DFT results

We ran r2SCAN+rVV10//rev-vdW-DF2 on CH3N(CH2)NH2* → CH3N(CH)NH2* + H* on Ru(0001) (remark: not checked against measurements) and found that its ΔEr (each adsorbed species calculated separately) is -0.19 eV.
We ran rev-vdW-DF2 on splitting of CCHCHCHCHC* into co-products CHCHCHC* and CHC* on the (110) face of molybdenum (remark: not checked against measurements) and found that its ΔEr (each adsorbed species calculated separately) is -0.89 eV.